Relaxed structures from a DFT study of these cases:
- hydridodimethylaluminium adsorbed on amorphous SiO2 with 4.1 OH per nm²
- the reaction O-H* + AlHMe2 → O-AlHMe* + CH4 (AlHMe2 = hydridodimethylaluminium) on amorphous SiO2 with 4.1 OH per nm²
- the reaction AlHMe2 → AlC2H6* + H* (AlHMe2 = hydridodimethylaluminium) on amorphous SiO2 with 4.1 OH per nm²

They can include metastable forms and reference structures, such as a clean host or a free molecule. Learned potentials proposed many of the starting structures, and made any amorphous part.

A slab (AlC2H19O60Si29), relaxed in r2SCAN+rVV10 with the first 34 atoms held:
111
Lattice="12.0481 0 0 -0.1842 12.0409 0 0 0 30" pbc="T T F"
H 6.495 8.504 6
H 1.397 2.37 6.221
H 5.891 4.253 6.189
H 11.44 11.547 6.236
O 0.269 11.59 6.618
O 0.771 2.226 6.933
O 8.161 3.645 7.092
H 10.634 4.226 7.212
Si 6.606 3.958 7.436
Si 6.571 8.685 7.449
Si 0.771 0.764 7.654
O 7.192 10.182 7.744
H 2.94 4.14 7.884
Si 9.444 3.98 8.027
O 5.941 2.668 8.148
O 7.549 7.546 8.092
O 5.076 8.57 8.086
O 2.237 0.405 8.21
O 6.488 5.182 8.481
O 9.145 0.083 8.704
O 11.695 0.874 8.784
O 9.067 5.368 8.81
O 3.884 10.753 8.875
O 9.703 2.679 8.951
Si 7.654 6.183 8.968
Si 7.948 10.878 9
Si 3.326 0.06 9.346
Si 10.2 1.178 9.301
Si 4.285 9.267 9.312
O 8.806 9.659 9.647
O 2.968 8.441 9.835
O 6.863 11.426 10.101
O 5.329 9.28 10.562
O 2.308 11.819 10.685
Si 3.006 4.296 9.331
O 2.999 5.892 9.465
O 4.472 1.166 9.663
Si 5.361 2.52 9.666
O 4.378 3.75 9.986
O 1.802 3.589 10.157
O 7.316 6.421 10.533
Si 2.847 7.022 10.577
O 6.53 2.65 10.801
O 10.347 1.089 10.901
Si 9.202 9.474 11.215
O 1.409 6.788 11.295
O 10.693 9.981 11.496
O 11.733 3.264 11.562
O 4.134 7.031 11.578
Si 1.301 3.304 11.674
O 8.996 7.961 11.715
Si 7.109 11.49 11.706
O 9.055 3.178 11.786
Si 10.46 2.345 11.927
Si 4.959 8.404 11.913
O 7.947 0.874 12.021
Si 7.614 2.447 11.988
Si 7.65 7.086 11.96
Si 2.016 0.278 12.143
O 8.193 10.374 12.102
O 1.956 1.911 12.221
O 0.344 11.77 12.361
O 6.407 8.001 12.491
O 1.699 4.564 12.649
O 5.879 11.324 12.745
Si 1.186 6.113 12.759
Si 11.451 10.551 12.804
O 3.972 9.261 12.854
O 7.929 6.04 13.155
O 0.262 9.287 13.334
O 2.772 11.622 13.27
O 10.731 1.794 13.409
O 11.723 6.126 13.37
O 7.129 2.768 13.511
O 1.977 7.153 13.737
O 10.413 11.191 13.889
Si 3.37 10.277 13.963
Si 1.185 8.445 14.372
Si 5.952 11.274 14.398
Si 10.333 0.655 14.491
H 8.029 10.456 14.629
O 8.741 0.884 14.737
Si 8.239 6.447 14.709
O 9.699 7.172 14.737
Si 7.414 1.805 14.8
Si 11.198 6.609 14.851
O 2.289 9.493 14.888
O 7.124 10.262 14.896
O 4.569 10.683 14.948
O 6.221 0.744 14.96
H 7.03 8.307 15.18
O 7.109 7.361 15.373
O 0.151 7.762 15.425
O 8.372 5.066 15.58
O 11.164 0.798 15.849
H 7.662 3.754 15.887
H 9.27 4.932 15.941
O 11.074 5.347 15.873
O 7.469 2.785 16.113
H 11.822 4.843 16.196
H 10.791 1.443 16.492
H 9.944 2.579 17.218
H 8.129 11.826 17.309
Al 8.411 2.347 17.787
H 6.859 0.323 18.143
C 7.943 0.468 18.078
H 7.933 4.776 18.542
H 8.357 0.114 19.027
C 7.83 3.779 18.983
H 6.78 3.665 19.27
H 8.41 3.788 19.91

A slab (AlC2H19O60Si29), relaxed in r2SCAN+rVV10 with the first 34 atoms held:
111
Lattice="12.0481 0 0 -0.1842 12.0409 0 0 0 30" pbc="T T F"
H 6.495 8.504 6
H 1.397 2.37 6.221
H 5.891 4.253 6.189
H 11.44 11.547 6.236
O 0.269 11.59 6.618
O 0.771 2.226 6.933
O 8.161 3.645 7.092
H 10.634 4.226 7.212
Si 6.606 3.958 7.436
Si 6.571 8.685 7.449
Si 0.771 0.764 7.654
O 7.192 10.182 7.744
H 2.94 4.14 7.884
Si 9.444 3.98 8.027
O 5.941 2.668 8.148
O 7.549 7.546 8.092
O 5.076 8.57 8.086
O 2.237 0.405 8.21
O 6.488 5.182 8.481
O 9.145 0.083 8.704
O 11.695 0.874 8.784
O 9.067 5.368 8.81
O 3.884 10.753 8.875
O 9.703 2.679 8.951
Si 7.654 6.183 8.968
Si 7.948 10.878 9
Si 3.326 0.06 9.346
Si 10.2 1.178 9.301
Si 4.285 9.267 9.312
O 8.806 9.659 9.647
O 2.968 8.441 9.835
O 6.863 11.426 10.101
O 5.329 9.28 10.562
O 2.308 11.819 10.685
Si 2.962 4.285 9.346
O 3.001 5.882 9.49
Si 5.333 2.518 9.637
O 4.474 1.153 9.653
O 4.327 3.717 9.996
O 1.739 3.599 10.182
O 7.367 6.434 10.542
Si 2.894 7.025 10.597
O 6.567 2.656 10.666
O 10.293 1.089 10.909
Si 9.304 9.509 11.191
O 1.501 6.759 11.381
O 10.856 9.876 11.364
O 4.189 7.051 11.587
Si 1.255 3.25 11.699
O 11.685 3.186 11.672
O 9.044 8.016 11.733
Si 7.196 11.547 11.69
O 8.998 3.223 11.812
Si 7.526 2.531 11.947
Si 5.027 8.416 11.918
Si 10.357 2.312 11.979
Si 7.721 7.112 11.96
O 7.89 0.968 12.099
O 8.389 10.527 12.065
Si 2.002 0.234 12.157
O 1.93 1.866 12.222
O 0.339 11.706 12.44
O 6.482 8.035 12.479
O 1.67 4.486 12.697
Si 11.677 10.274 12.71
O 5.974 11.284 12.715
Si 1.248 6.045 12.811
O 0.838 9.164 12.887
O 4.094 9.275 12.902
O 8.007 6.081 13.168
O 6.756 2.99 13.288
O 11.758 6.188 13.348
O 2.826 11.628 13.261
O 10.457 1.729 13.473
O 2.064 6.976 13.891
O 10.74 10.248 14.003
Si 3.518 10.342 13.971
Si 1.439 8.446 14.205
Si 6.127 11.368 14.352
H 8.17 10.432 14.466
Si 8.228 6.492 14.74
O 6.6 0.824 14.841
Si 6.979 2.389 14.791
Si 11.269 6.742 14.795
O 9.734 7.144 14.8
O 2.486 9.456 14.88
O 7.289 10.342 14.854
O 4.711 10.853 14.929
Si 10.045 1.841 15.038
O 8.574 2.563 15.122
H 7.143 8.463 15.098
O 0.097 8.137 15.173
O 7.15 7.52 15.322
H 8.568 4.364 15.476
H 9.964 0.499 15.621
H 1.041 11.681 15.603
H 11.353 3.608 15.698
O 8.125 5.197 15.7
Al 11.147 9.937 15.696
O 11.109 2.694 15.896
O 6.079 3.157 15.871
O 11.62 5.56 15.86
H 6.356 4.058 16.077
C 0.489 11.132 16.37
H 8.827 9.046 16.578
H 11.406 5.697 16.787
C 9.791 9.366 16.97
H 1.229 10.64 17.006
H -0.004 11.887 16.994
H 10.173 8.536 17.578
H 9.6 10.183 17.674

A slab (AlC2H19O60Si29), relaxed in r2SCAN+rVV10 with the first 34 atoms held:
111
Lattice="12.0481 0 0 -0.1842 12.0409 0 0 0 30" pbc="T T F"
H 6.495 8.504 6
H 1.397 2.37 6.221
H 5.891 4.253 6.189
H 11.44 11.547 6.236
O 0.269 11.59 6.618
O 0.771 2.226 6.933
O 8.161 3.645 7.092
H 10.634 4.226 7.212
Si 6.606 3.958 7.436
Si 6.571 8.685 7.449
Si 0.771 0.764 7.654
O 7.192 10.182 7.744
H 2.94 4.14 7.884
Si 9.444 3.98 8.027
O 5.941 2.668 8.148
O 7.549 7.546 8.092
O 5.076 8.57 8.086
O 2.237 0.405 8.21
O 6.488 5.182 8.481
O 9.145 0.083 8.704
O 11.695 0.874 8.784
O 9.067 5.368 8.81
O 3.884 10.753 8.875
O 9.703 2.679 8.951
Si 7.654 6.183 8.968
Si 7.948 10.878 9
Si 3.326 0.06 9.346
Si 10.2 1.178 9.301
Si 4.285 9.267 9.312
O 8.806 9.659 9.647
O 2.968 8.441 9.835
O 6.863 11.426 10.101
O 5.329 9.28 10.562
O 2.308 11.819 10.685
Si 2.969 4.285 9.343
O 3 5.882 9.482
Si 5.338 2.518 9.642
O 4.472 1.156 9.654
O 4.337 3.724 9.994
O 1.754 3.589 10.181
O 7.357 6.434 10.54
Si 2.891 7.021 10.593
O 6.562 2.651 10.686
O 10.293 1.079 10.908
Si 9.297 9.509 11.194
O 1.5 6.749 11.376
O 10.848 9.871 11.377
O 4.19 7.043 11.578
Si 1.261 3.245 11.694
O 11.693 3.183 11.65
O 9.03 8.016 11.732
Si 7.188 11.549 11.692
O 9.01 3.218 11.792
Si 5.016 8.414 11.913
Si 10.366 2.312 11.964
Si 7.538 2.535 11.958
Si 7.704 7.118 11.956
O 7.885 0.966 12.117
O 8.38 10.527 12.068
Si 1.999 0.225 12.159
O 1.922 1.858 12.231
O 0.338 11.693 12.445
O 6.471 8.044 12.479
O 1.667 4.479 12.697
Si 11.676 10.259 12.72
O 5.956 11.285 12.706
Si 1.24 6.039 12.807
O 0.835 9.148 12.89
O 4.069 9.267 12.887
O 7.977 6.09 13.169
O 6.825 3.027 13.316
O 11.754 6.193 13.34
O 2.82 11.622 13.268
O 10.479 1.73 13.461
O 2.069 6.962 13.885
O 10.753 10.236 14.022
Si 3.506 10.326 13.969
Si 1.435 8.425 14.208
Si 6.091 11.401 14.344
H 8.164 10.513 14.419
Si 8.244 6.546 14.713
O 6.437 0.877 14.82
Si 6.992 2.393 14.814
Si 11.277 6.709 14.817
O 9.748 7.169 14.769
O 2.475 9.445 14.883
O 7.305 10.442 14.86
O 4.705 10.815 14.926
Si 10.071 1.81 15.021
H 7.172 8.533 15.078
O 8.57 2.348 15.191
O 0.104 8.116 15.184
O 7.178 7.589 15.3
H 10.232 0.484 15.625
O 8.153 5.181 15.596
H 0.99 11.683 15.629
Al 11.158 9.87 15.708
O 11.051 2.891 15.796
O 6.129 3.217 15.887
H 11.361 4.704 15.853
H 6.432 4.127 15.996
O 11.591 5.644 15.973
H 11.872 2.522 16.138
H 8.6 5.176 16.446
C 0.482 11.093 16.399
H 8.805 9.105 16.59
C 9.795 9.321 16.985
H 1.26 10.612 16.995
H -0.025 11.799 17.068
H 10.125 8.425 17.524
H 9.677 10.102 17.744

A slab (AlC2H19O60Si29), relaxed in r2SCAN+rVV10 with the first 34 atoms held:
111
Lattice="12.0481 0 0 -0.1842 12.0409 0 0 0 30" pbc="T T F"
H 6.495 8.504 6
H 1.397 2.37 6.221
H 5.891 4.253 6.189
H 11.44 11.547 6.236
O 0.269 11.59 6.618
O 0.771 2.226 6.933
O 8.161 3.645 7.092
H 10.634 4.226 7.212
Si 6.606 3.958 7.436
Si 6.571 8.685 7.449
Si 0.771 0.764 7.654
O 7.192 10.182 7.744
H 2.94 4.14 7.884
Si 9.444 3.98 8.027
O 5.941 2.668 8.148
O 7.549 7.546 8.092
O 5.076 8.57 8.086
O 2.237 0.405 8.21
O 6.488 5.182 8.481
O 9.145 0.083 8.704
O 11.695 0.874 8.784
O 9.067 5.368 8.81
O 3.884 10.753 8.875
O 9.703 2.679 8.951
Si 7.654 6.183 8.968
Si 7.948 10.878 9
Si 3.326 0.06 9.346
Si 10.2 1.178 9.301
Si 4.285 9.267 9.312
O 8.806 9.659 9.647
O 2.968 8.441 9.835
O 6.863 11.426 10.101
O 5.329 9.28 10.562
O 2.308 11.819 10.685
Si 3.015 4.296 9.33
O 3.028 5.893 9.46
O 4.473 1.16 9.658
Si 5.362 2.512 9.664
O 4.381 3.742 9.99
O 1.802 3.604 10.152
O 7.305 6.462 10.516
Si 2.857 7.02 10.57
O 6.535 2.607 10.786
O 10.355 1.104 10.901
Si 9.174 9.468 11.222
O 1.412 6.791 11.271
O 11.727 3.293 11.549
O 10.649 10.015 11.497
O 4.134 7.035 11.585
O 9.038 3.178 11.746
Si 1.294 3.322 11.668
Si 7.099 11.514 11.699
O 8.996 7.962 11.751
Si 10.453 2.375 11.918
Si 4.979 8.393 11.921
O 7.977 0.868 12.043
Si 7.609 2.444 11.992
Si 7.665 7.052 11.969
Si 1.991 0.291 12.13
O 8.125 10.338 12.12
O 1.947 1.923 12.208
O 0.31 11.806 12.347
O 6.413 7.949 12.527
O 1.704 4.582 12.641
Si 1.179 6.127 12.737
O 5.848 11.38 12.722
Si 11.395 10.61 12.801
O 4.013 9.265 12.877
O 7.984 5.894 13.024
O 11.715 6.15 13.33
O 2.738 11.616 13.25
O 10.743 1.826 13.397
O 0.21 9.358 13.356
O 7.069 2.789 13.475
O 1.941 7.195 13.716
O 10.312 11.249 13.843
Si 3.356 10.286 13.951
H 7.78 10.19 14.095
Si 1.139 8.48 14.353
Si 5.889 11.401 14.364
Si 10.281 0.719 14.473
O 9.328 4.19 14.487
Si 8.587 5.636 14.506
O 8.738 1.045 14.824
O 9.693 6.796 14.849
O 7.14 10.383 14.805
Si 7.386 1.963 14.866
Si 11.279 6.513 14.876
O 2.273 9.502 14.875
O 4.537 10.765 14.932
O 6.226 0.819 14.965
H 9.989 4.045 15.176
O 0.097 7.798 15.403
O 7.424 5.617 15.629
O 11.243 0.9 15.759
O 11.547 5.239 15.853
H 7.149 6.505 15.961
H 9.997 9.675 15.985
H 7.23 3.846 16.098
O 7.271 2.878 16.166
H 7.039 8 16.182
H 11.207 0.219 16.436
H 0.259 5.231 16.436
Al 7.443 9.532 16.557
C 9.357 9.879 16.848
H 9.47 10.936 17.125
H 5.124 10.171 17.552
H 6.217 11.55 17.615
H 9.757 9.295 17.683
C 6.165 10.46 17.71
H 6.402 10.238 18.756

A slab (AlC2H19O60Si29), relaxed in r2SCAN+rVV10 with the first 34 atoms held:
111
Lattice="12.0481 0 0 -0.1842 12.0409 0 0 0 30" pbc="T T F"
H 6.495 8.504 6
H 1.397 2.37 6.221
H 5.891 4.253 6.189
H 11.44 11.547 6.236
O 0.269 11.59 6.618
O 0.771 2.226 6.933
O 8.161 3.645 7.092
H 10.634 4.226 7.212
Si 6.606 3.958 7.436
Si 6.571 8.685 7.449
Si 0.771 0.764 7.654
O 7.192 10.182 7.744
H 2.94 4.14 7.884
Si 9.444 3.98 8.027
O 5.941 2.668 8.148
O 7.549 7.546 8.092
O 5.076 8.57 8.086
O 2.237 0.405 8.21
O 6.488 5.182 8.481
O 9.145 0.083 8.704
O 11.695 0.874 8.784
O 9.067 5.368 8.81
O 3.884 10.753 8.875
O 9.703 2.679 8.951
Si 7.654 6.183 8.968
Si 7.948 10.878 9
Si 3.326 0.06 9.346
Si 10.2 1.178 9.301
Si 4.285 9.267 9.312
O 8.806 9.659 9.647
O 2.968 8.441 9.835
O 6.863 11.426 10.101
O 5.329 9.28 10.562
O 2.308 11.819 10.685
Si 2.958 4.277 9.343
O 2.981 5.876 9.474
Si 5.333 2.521 9.634
O 4.471 1.156 9.655
O 4.329 3.722 9.996
O 1.743 3.568 10.171
O 7.354 6.426 10.545
O 6.585 2.666 10.636
Si 2.868 7.017 10.584
O 10.291 1.079 10.909
Si 9.297 9.525 11.197
O 1.477 6.74 11.364
O 10.856 9.845 11.396
O 4.172 7.037 11.563
Si 1.281 3.238 11.699
O 11.709 3.164 11.699
O 9.007 8.033 11.731
Si 7.186 11.559 11.707
O 9.024 3.226 11.785
Si 7.536 2.567 11.925
Si 4.988 8.409 11.903
Si 10.367 2.305 11.969
Si 7.705 7.114 11.955
O 7.846 0.996 12.13
O 8.392 10.552 12.055
Si 2.01 0.223 12.158
O 1.942 1.852 12.237
O 0.356 11.678 12.426
O 6.432 8.001 12.496
O 1.732 4.473 12.673
Si 11.695 10.249 12.729
O 5.97 11.279 12.742
Si 1.288 6.031 12.815
O 4.075 9.254 12.91
O 0.806 9.111 12.952
O 6.787 3.145 13.226
O 8.008 6.119 13.194
O 2.829 11.617 13.263
O 11.823 6.105 13.413
O 10.433 1.708 13.468
O 2.16 6.976 13.83
Si 3.5 10.325 13.981
O 10.77 10.331 14.021
Si 1.442 8.386 14.263
H 6.629 8.005 14.434
Si 6.04 11.55 14.374
O 6.176 1.073 14.727
Si 6.866 2.531 14.736
Si 8.332 6.651 14.706
O 9.842 7.2 14.791
Si 11.353 6.66 14.887
O 2.463 9.463 14.903
O 4.695 10.836 14.931
Si 9.908 1.766 14.988
O 7.384 10.953 15.033
O 8.448 2.404 15.12
O 7.341 7.891 15.078
H 7.544 10 15.058
O 0.247 7.945 15.284
H 0.874 0.468 15.408
H 9.874 0.388 15.532
Al 10.875 10.717 15.699
O 6.097 3.452 15.798
H 11.356 4.577 15.835
O 8.119 5.421 15.752
O 10.915 2.693 15.893
H 6.561 4.278 15.993
O 11.46 5.522 16.025
H 11.717 2.25 16.194
C 0.362 11.831 16.204
H 8.881 5.149 16.272
H 1.233 11.221 16.459
H 8.993 9.201 16.628
C 9.79 9.824 17.033
H 0.326 0.378 17.104
H 10.44 9.175 17.63
H 9.332 10.536 17.725

A slab (H12O60Si29), relaxed in r2SCAN+rVV10 with the first 34 atoms held:
101
Lattice="12.0481 0 0 -0.1842 12.0409 0 0 0 30" pbc="T T F"
H 6.495 8.504 6
H 1.397 2.37 6.221
H 5.891 4.253 6.189
H 11.44 11.547 6.235
O 0.269 11.591 6.618
O 0.771 2.226 6.933
O 8.161 3.645 7.092
H 10.633 4.226 7.212
Si 6.606 3.958 7.436
Si 6.571 8.685 7.449
Si 0.771 0.764 7.654
O 7.192 10.182 7.744
H 2.94 4.14 7.884
Si 9.444 3.98 8.027
O 5.941 2.668 8.148
O 7.549 7.546 8.092
O 5.076 8.57 8.086
O 2.237 0.405 8.21
O 6.488 5.182 8.481
O 9.145 0.083 8.704
O 11.695 0.874 8.784
O 9.067 5.368 8.81
O 3.884 10.753 8.875
O 9.703 2.679 8.951
Si 7.654 6.183 8.968
Si 7.948 10.878 9.001
Si 3.326 0.06 9.346
Si 10.2 1.178 9.301
Si 4.285 9.267 9.312
O 8.806 9.659 9.647
O 2.968 8.441 9.835
O 6.863 11.426 10.101
O 5.329 9.28 10.562
O 2.308 11.819 10.685
Si 3.016 4.297 9.329
O 3.014 5.893 9.456
O 4.471 1.164 9.66
Si 5.363 2.516 9.667
O 4.388 3.75 9.987
O 1.813 3.587 10.153
O 7.314 6.422 10.532
Si 2.849 7.019 10.572
O 6.524 2.616 10.814
O 10.337 1.092 10.903
Si 9.199 9.467 11.214
O 1.407 6.781 11.275
O 11.732 3.272 11.535
O 10.682 9.994 11.502
O 4.137 7.026 11.572
Si 1.301 3.312 11.669
O 8.996 7.956 11.712
Si 7.106 11.484 11.702
O 9.039 3.181 11.76
Si 10.453 2.368 11.905
Si 4.961 8.397 11.91
Si 7.613 2.437 12.002
Si 7.653 7.076 11.965
Si 2.006 0.279 12.142
O 7.947 0.858 12.072
O 8.182 10.361 12.104
O 1.948 1.913 12.219
O 0.326 11.788 12.372
O 6.408 7.996 12.493
O 1.691 4.572 12.64
Si 1.17 6.122 12.747
O 5.859 11.299 12.716
Si 11.425 10.573 12.815
O 3.969 9.254 12.85
O 7.934 6.023 13.147
O 11.709 6.154 13.338
O 2.758 11.615 13.268
O 10.71 1.84 13.399
O 0.23 9.324 13.37
O 7.152 2.773 13.528
O 1.964 7.177 13.708
O 10.351 11.23 13.871
Si 3.357 10.265 13.958
Si 1.161 8.443 14.375
H 7.994 10.301 14.41
Si 5.953 11.231 14.361
Si 10.339 0.698 14.476
Si 8.262 6.39 14.715
O 9.699 7.157 14.729
Si 7.395 1.825 14.832
O 7.135 10.225 14.845
O 6.262 0.69 14.933
O 8.8 1.015 14.89
Si 11.197 6.57 14.855
O 2.278 9.488 14.888
O 4.566 10.673 14.937
H 7.01 8.222 15.173
O 7.111 7.285 15.392
O 0.141 7.747 15.421
O 8.519 5.043 15.567
O 11.325 0.772 15.751
H 7.843 4.391 15.817
O 11.257 5.293 15.842
H 10.372 4.927 16.001
O 7.217 2.826 16.106
H 11.492 1.626 16.155
H 6.928 2.451 16.94

A slab (AlC2H17O60Si29), relaxed in r2SCAN+rVV10 with the first 34 atoms held:
109
Lattice="12.0481 0 0 -0.1842 12.0409 0 0 0 30" pbc="T T F"
H 6.495 8.504 6
H 1.397 2.37 6.221
H 5.891 4.253 6.189
H 11.44 11.547 6.235
O 0.269 11.591 6.618
O 0.771 2.226 6.933
O 8.161 3.645 7.092
H 10.633 4.226 7.212
Si 6.606 3.958 7.436
Si 6.571 8.685 7.449
Si 0.771 0.764 7.654
O 7.192 10.182 7.744
H 2.94 4.14 7.884
Si 9.444 3.98 8.027
O 5.941 2.668 8.148
O 7.549 7.546 8.092
O 5.076 8.57 8.086
O 2.237 0.405 8.21
O 6.488 5.182 8.481
O 9.145 0.083 8.704
O 11.695 0.874 8.784
O 9.067 5.368 8.81
O 3.884 10.753 8.875
O 9.703 2.679 8.951
Si 7.654 6.183 8.968
Si 7.948 10.878 9.001
Si 3.326 0.06 9.346
Si 10.2 1.178 9.301
Si 4.285 9.267 9.312
O 8.806 9.659 9.647
O 2.968 8.441 9.835
O 6.863 11.426 10.101
O 5.329 9.28 10.562
O 2.308 11.819 10.685
Si 3.015 4.3 9.33
O 3.011 5.895 9.462
O 4.471 1.165 9.66
Si 5.359 2.516 9.663
O 4.388 3.752 9.986
O 1.813 3.59 10.153
O 7.323 6.405 10.54
Si 2.842 7.022 10.579
O 6.531 2.616 10.798
O 10.341 1.094 10.902
Si 9.199 9.468 11.215
O 1.402 6.785 11.285
O 11.738 3.277 11.537
O 10.682 9.993 11.501
O 4.131 7.032 11.579
O 9.047 3.187 11.746
Si 1.307 3.319 11.672
O 8.994 7.956 11.714
Si 7.109 11.489 11.701
Si 10.46 2.372 11.902
Si 4.957 8.402 11.912
Si 7.621 2.442 11.981
Si 7.652 7.076 11.967
Si 2.007 0.286 12.141
O 7.954 0.864 12.068
O 8.18 10.362 12.102
O 1.954 1.92 12.217
O 0.324 11.801 12.366
O 6.406 7.993 12.488
O 1.701 4.578 12.641
O 5.86 11.318 12.714
Si 1.174 6.126 12.763
Si 11.428 10.58 12.81
O 3.981 9.267 12.858
O 7.932 6.047 13.186
O 2.761 11.624 13.265
O 10.705 1.847 13.398
O 11.72 6.143 13.37
O 0.247 9.34 13.362
O 7.155 2.797 13.5
O 1.97 7.191 13.712
O 10.345 11.237 13.857
Si 3.365 10.281 13.961
Si 1.169 8.461 14.378
Si 5.954 11.274 14.36
Si 10.347 0.702 14.476
H 8.02 10.393 14.455
Si 8.268 6.524 14.716
O 9.725 7.217 14.725
Si 7.411 1.857 14.808
O 6.265 0.739 14.913
O 8.807 1.031 14.899
Si 11.219 6.574 14.89
O 2.29 9.503 14.89
O 7.147 10.28 14.851
O 4.575 10.702 14.937
H 7.052 8.386 15.17
O 7.133 7.44 15.369
O 0.149 7.783 15.427
O 11.342 0.748 15.741
H 7.812 4.415 15.709
O 8.435 5.189 15.69
O 11.178 5.338 15.879
O 7.257 2.918 16.039
H 11.41 1.551 16.262
H 7.637 2.671 16.89
H 9.717 2.418 17.029
Al 9.87 5.066 17.024
C 9.795 3.237 17.749
H 9.468 7.517 17.725
C 9.549 6.555 18.241
H 10.705 3.049 18.331
H 8.98 3.113 18.474
H 8.63 6.432 18.822
H 10.365 6.66 18.963

A slab (H12O60Si29), relaxed in r2SCAN+rVV10 with the first 34 atoms held:
101
Lattice="12.0481 0 0 -0.1842 12.0409 0 0 0 30" pbc="T T F"
H 6.495 8.504 6
H 1.397 2.37 6.221
H 5.891 4.253 6.189
H 11.44 11.547 6.235
O 0.269 11.591 6.618
O 0.771 2.226 6.933
O 8.161 3.645 7.092
H 10.633 4.226 7.212
Si 6.606 3.958 7.436
Si 6.571 8.685 7.449
Si 0.771 0.764 7.654
O 7.192 10.182 7.744
H 2.94 4.14 7.884
Si 9.444 3.98 8.027
O 5.941 2.668 8.148
O 7.549 7.546 8.092
O 5.076 8.57 8.086
O 2.237 0.405 8.21
O 6.488 5.182 8.481
O 9.145 0.083 8.704
O 11.695 0.874 8.784
O 9.067 5.368 8.81
O 3.884 10.753 8.875
O 9.703 2.679 8.951
Si 7.654 6.183 8.968
Si 7.948 10.878 9.001
Si 3.326 0.06 9.346
Si 10.2 1.178 9.301
Si 4.285 9.267 9.312
O 8.806 9.659 9.647
O 2.968 8.441 9.835
O 6.863 11.426 10.101
O 5.329 9.28 10.562
O 2.308 11.819 10.685
Si 3.013 4.297 9.33
O 3.006 5.892 9.466
O 4.471 1.166 9.661
Si 5.363 2.518 9.667
O 4.385 3.751 9.985
O 1.81 3.586 10.154
O 7.328 6.399 10.545
Si 2.843 7.022 10.577
O 6.531 2.636 10.801
O 10.361 1.095 10.9
Si 9.194 9.473 11.217
O 1.403 6.788 11.287
O 10.687 9.975 11.5
O 11.738 3.279 11.553
O 4.127 7.036 11.584
O 9.058 3.196 11.745
Si 1.305 3.311 11.671
O 8.994 7.958 11.714
Si 7.114 11.502 11.705
Si 10.46 2.366 11.906
Si 4.956 8.407 11.912
O 7.983 0.875 12.004
Si 7.628 2.446 11.98
Si 7.65 7.084 11.967
Si 2.006 0.28 12.139
O 8.177 10.366 12.102
O 1.949 1.912 12.22
O 0.331 11.776 12.354
O 6.404 8.002 12.479
O 1.701 4.571 12.643
O 5.874 11.379 12.742
Si 1.18 6.116 12.755
Si 11.45 10.548 12.802
O 3.988 9.274 12.862
O 7.919 6.092 13.222
O 0.27 9.3 13.345
O 2.752 11.62 13.27
O 10.706 1.826 13.4
O 11.717 6.141 13.356
O 7.179 2.774 13.501
O 1.98 7.158 13.724
O 10.402 11.19 13.88
Si 3.369 10.285 13.966
Si 1.187 8.438 14.376
Si 5.935 11.36 14.394
Si 10.328 0.66 14.453
Si 8.196 6.646 14.735
O 9.712 7.219 14.745
H 8.031 10.674 14.742
O 8.75 0.856 14.755
Si 7.455 1.859 14.839
Si 11.193 6.588 14.85
O 2.299 9.485 14.893
O 7.13 10.372 14.904
O 4.565 10.732 14.94
O 6.229 0.813 14.972
H 7.117 8.647 15.102
O 7.141 7.694 15.315
O 0.155 7.746 15.421
O 11.248 0.771 15.774
O 11.188 5.29 15.819
O 8.111 5.391 15.808
H 7.747 3.748 15.925
O 7.571 2.808 16.119
H 11.316 1.617 16.22
H 10.339 5.072 16.217
H 7.606 5.662 16.583

A slab (AlCH15O60Si29), relaxed in r2SCAN+rVV10 with the first 34 atoms held:
106
Lattice="12.0481 0 0 -0.1842 12.0409 0 0 0 30" pbc="T T F"
H 6.495 8.504 6
H 1.397 2.37 6.221
H 5.891 4.253 6.189
H 11.44 11.547 6.235
O 0.269 11.591 6.618
O 0.771 2.226 6.933
O 8.161 3.645 7.092
H 10.633 4.226 7.212
Si 6.606 3.958 7.436
Si 6.571 8.685 7.449
Si 0.771 0.764 7.654
O 7.192 10.182 7.744
H 2.94 4.14 7.884
Si 9.444 3.98 8.027
O 5.941 2.668 8.148
O 7.549 7.546 8.092
O 5.076 8.57 8.086
O 2.237 0.405 8.21
O 6.488 5.182 8.481
O 9.145 0.083 8.704
O 11.695 0.874 8.784
O 9.067 5.368 8.81
O 3.884 10.753 8.875
O 9.703 2.679 8.951
Si 7.654 6.183 8.968
Si 7.948 10.878 9.001
Si 3.326 0.06 9.346
Si 10.2 1.178 9.301
Si 4.285 9.267 9.312
O 8.806 9.659 9.647
O 2.968 8.441 9.835
O 6.863 11.426 10.101
O 5.329 9.28 10.562
O 2.308 11.819 10.685
Si 2.993 4.289 9.331
O 2.973 5.885 9.464
O 4.475 1.167 9.665
Si 5.363 2.525 9.68
O 4.372 3.753 9.983
O 1.791 3.565 10.15
O 7.314 6.449 10.524
Si 2.842 7.019 10.577
O 10.31 1.074 10.904
O 6.498 2.663 10.865
Si 9.231 9.499 11.205
O 1.41 6.793 11.305
O 10.727 9.994 11.461
O 11.726 3.221 11.577
O 4.149 7.014 11.555
Si 1.297 3.286 11.674
O 9.013 7.991 11.715
Si 7.098 11.466 11.708
O 9.032 3.162 11.798
Si 10.437 2.324 11.936
Si 7.656 7.134 11.932
Si 4.948 8.399 11.905
Si 2.028 0.274 12.149
O 7.869 0.865 12.083
Si 7.591 2.443 12.056
O 8.238 10.406 12.095
O 1.974 1.906 12.226
O 0.349 11.783 12.367
O 6.404 8.016 12.489
O 1.692 4.554 12.63
O 5.865 11.196 12.716
Si 1.17 6.097 12.76
O 3.92 9.223 12.832
Si 11.484 10.533 12.784
O 7.97 6.072 13.102
O 0.298 9.265 13.278
O 2.775 11.602 13.274
O 10.669 1.765 13.422
O 11.701 6.118 13.351
O 7.228 2.768 13.633
O 1.963 7.12 13.755
O 10.447 11.135 13.892
Si 3.343 10.236 13.958
Si 1.16 8.415 14.366
Si 5.939 11.19 14.367
Si 10.327 0.59 14.481
H 7.595 4.265 14.63
Si 8.211 6.397 14.675
H 8.029 10.518 14.743
O 8.74 0.729 14.768
O 6.196 0.67 14.867
Si 7.431 1.696 14.922
Si 11.298 6.45 14.922
O 2.258 9.471 14.891
O 7.129 10.211 14.902
O 4.566 10.592 14.933
O 9.726 6.826 14.964
H 7.15 8.346 15.218
O 7.959 4.881 15.31
O 7.165 7.384 15.358
O 0.095 7.771 15.397
O 11.22 0.74 15.812
O 11.676 5.232 15.889
H 11.024 4.55 16.144
H 11.116 1.549 16.323
O 7.466 2.52 16.263
H 9.972 3.488 16.602
Al 8.402 3.857 16.855
C 7.921 4.857 18.434
H 6.866 5.143 18.422
H 8.505 5.779 18.519
H 8.095 4.291 19.352
